Simulation summary

1. F6 Fe1 Ra1 [C2/m]: r2SCAN+U calculated min. direct gap 0.56 eV, calculated band gap with SOC 0.47 eV